Simulation summary

Ti3MgC in Pm-3m by PBEsol => density of states within about 0.2 eV of the Fermi level 0.592 states/eV per atom, shear modulus (Hill average) 104.4 GPa, Young's modulus (Hill average) 251.2 GPa, elastic constant C11 305.5 GPa, elastic constant C12 58.92 GPa, elastic constant C44 93.37 GPa
CeIrSi3 in I4mm by LDA (VWN) => density of states within about 0.2 eV of the Fermi level 1.206 states/eV per atom, spin polarisation near the Fermi level 23.49 %
FeSi in Pm-3m, +2% biaxial strain in the (110) plane, other dimensions held by PBEsol (remark: doubtful: the average over energy may be far from the value at the Fermi level itself, and can even change the other way) => density of states within about 0.2 eV of the Fermi level 0.363 states/eV per atom
ZrMo2CN2 in I4mm, lattice fixed to that of ZrNb2CN2 by r²SCAN => density of states within about 0.2 eV of the Fermi level 0.441 states/eV per atom, Drude plasma energy (mean over directions) 5.298 eV, Drude plasma energy (in the basal plane) 6.452 eV, Drude plasma energy (along c) 0.975 eV, resistivity times mean free path, ρλ (mean over directions) 10.48 10⁻¹⁶ Ω m², resistivity times mean free path, ρλ (in the basal plane) 7.098 10⁻¹⁶ Ω m²
SrCaPt2Ga in Imm2, -0.5% biaxial strain parallel to (010) by TM => density of states within about 0.2 eV of the Fermi level 0.404 states/eV per atom
In4SnSb in P4/mmm by r²SCAN => density of states within about 0.2 eV of the Fermi level 0.494 states/eV per atom
WCo in Pmma, +1.5% biaxial strain parallel to (001) by HSE06 => density of states within about 0.2 eV of the Fermi level 0.632 states/eV per atom, mean Fermi velocity 5.010 10⁵ m/s, energy relative to the unstrained cell 11.15 meV/atom, mean in-plane stress, positive in tension 8.895 GPa
Hf4Al3 in P6/mmm by PBEsol => density of states within about 0.2 eV of the Fermi level 0.425 states/eV per atom
WRuAl2 in Ama2 by HSE06 (remark: doubtful) => density of states within about 0.2 eV of the Fermi level 0.330 states/eV per atom
Eu3Bi2 in P-3m1 by PBEsol+D3(BJ)+U+SOC => density of states within about 0.2 eV of the Fermi level 0.069 states/eV per atom, largest spin moment on one atom 6.730 μB, largest orbital moment on one atom, in size 0.021 μB
PdAl3 in P21/m by r2SCAN+SOC => density of states within about 0.2 eV of the Fermi level 0.306 states/eV per atom
Hf2ZrIn3 in Cmmm by HISS => density of states within about 0.2 eV of the Fermi level 0.452 states/eV per atom
Co2AlSi in Fm-3m, +1.6% biaxial strain in (110), no Poisson relaxation by HSE06 => density of states within about 0.2 eV of the Fermi level 0.205 states/eV per atom, spin polarisation near the Fermi level 19.49 %, largest spin moment on one atom 0.959 μB, energy relative to the unstrained cell 7.858 meV/atom, mean in-plane stress, positive in tension 6.949 GPa
YZrSn in P4/nmm by r2SCAN+rVV10 => density of states within about 0.2 eV of the Fermi level 0.664 states/eV per atom
PtPd5 in P-6m2 by HSE06 => density of states within about 0.2 eV of the Fermi level 1.579 states/eV per atom
MoMnIrNi in Pmmm by PBEsol (remark: doubtful) => density of states within about 0.2 eV of the Fermi level 0.719 states/eV per atom, mean Fermi velocity 3.362 10⁵ m/s, spin polarisation near the Fermi level 10.24 %, shear modulus (Hill average) 146.2 GPa, Young's modulus (Hill average) 370.4 GPa, largest spin moment on one atom 2.003 μB
Si3C in P3m1 by r²SCAN => density of states within about 0.2 eV of the Fermi level 0.182 states/eV per atom, mean Fermi velocity 4.880 10⁵ m/s, Drude plasma energy (mean over directions) 2.803 eV, Drude plasma energy (in the basal plane) 3.133 eV, Drude plasma energy (along c) 1.986 eV, resistivity times mean free path, ρλ (mean over directions) 32.61 10⁻¹⁶ Ω m²
FeCu4S4 in I-42m, external pressure of 3 GPa by HSE06 => density of states within about 0.2 eV of the Fermi level 0.243 states/eV per atom, spin polarisation near the Fermi level 95.00 %, largest spin moment on one atom 3.561 μB
La2Ir2Ni in Immm by r²SCAN => density of states within about 0.2 eV of the Fermi level 0.459 states/eV per atom
Ti3MoIr2 in Cmmm by PBEsol => density of states within about 0.2 eV of the Fermi level 0.434 states/eV per atom, shear modulus (Hill average) 102.4 GPa, Young's modulus (Hill average) 267.8 GPa, Poisson's ratio (Hill average) 0.308, longitudinal speed of sound in a polycrystal 5.595 km/s, transverse speed of sound in a polycrystal 2.949 km/s
ScSbSe in I4/mmm, lattice fixed to that of ScAsSe by PBEsol (remark: doubtful: the k-mesh, or the interpolation on it, may be too coarse) => density of states within about 0.2 eV of the Fermi level 0.090 states/eV per atom
TiInSi in Cmcm by r²SCAN => density of states within about 0.2 eV of the Fermi level 0.442 states/eV per atom, Drude plasma energy (mean over directions) 4.301 eV, resistivity times mean free path, ρλ (mean over directions) 16.03 10⁻¹⁶ Ω m²
Ni2AgSn in P63/mmc by r²SCAN => density of states within about 0.2 eV of the Fermi level 0.620 states/eV per atom
BaZnGa3 in I-4m2 by r2SCAN-L => density of states within about 0.2 eV of the Fermi level 0.355 states/eV per atom
MgSnCu3Ag in R3m by WC => density of states within about 0.2 eV of the Fermi level 0.155 states/eV per atom
ordered Mg0.5Hg0.5GeTe2 in P2/m, lattice fixed to that of MgSn2HgTe4 by PBEsol => density of states within about 0.2 eV of the Fermi level 0.278 states/eV per atom
AuIn in P6_3/mmc by HSE06 => density of states within about 0.2 eV of the Fermi level 0.361 states/eV per atom, mean Fermi velocity 11.16 10⁵ m/s
CaF2-type platinum dialuminide, -2.4% strain applied along the [001] axis by HSE12s => density of states within about 0.2 eV of the Fermi level 0.337 states/eV per atom, mean Fermi velocity 11.59 10⁵ m/s, energy relative to the unstrained cell 4.749 meV/atom, uniaxial stress, positive in tension -3.475 GPa
Sc2RuCo in Fm-3m by PBEsol => density of states within about 0.2 eV of the Fermi level 0.601 states/eV per atom, mean Fermi velocity 5.385 10⁵ m/s, shear modulus (Hill average) 66.00 GPa, Young's modulus (Hill average) 171.9 GPa, elastic constant C11 254.7 GPa, elastic constant C12 89.71 GPa
cubic Laves phase LaCo2 by r²SCAN => density of states within about 0.2 eV of the Fermi level 1.034 states/eV per atom, spin polarisation near the Fermi level -44.53 %, largest spin moment on one atom 1.190 μB
Hf3Te in Pm-3n by SCAN+rVV10 => density of states within about 0.2 eV of the Fermi level 1.027 states/eV per atom
YPt2Cu in P4/mmm, on the lattice of YPt2Pd by HSE06 => density of states within about 0.2 eV of the Fermi level 0.165 states/eV per atom, mean Fermi velocity 8.228 10⁵ m/s